{"formula": "a-InGaZnO4 (cooling rate 270 K/ps)", "case": "Zn atom (bonded to 5 O; to 4 O without the defect; 2.58 Å from the defect) at interstitial H (charge -1; as a hydroxyl; nearest metals Ga at 2.6 Å, Zn at 2.6 Å, Ga at 2.7 Å, Zn at 2.7 Å and In at 3.0 Å)", "xc": "r2SCAN meta-GGA", "remark": "such values missed their lab check; a learned potential made the glass; it may ionize in a larger cell; metals trap two of the electrons, and in HSE06 such forms are almost never as stable as charge +1; includes a lasting rearrangement of the glass", "⁶⁷Zn NMR quadrupolar coupling parameter C_Q [MHz]": -21.1, "electric-field-gradient (EFG) asymmetry η": 0.86}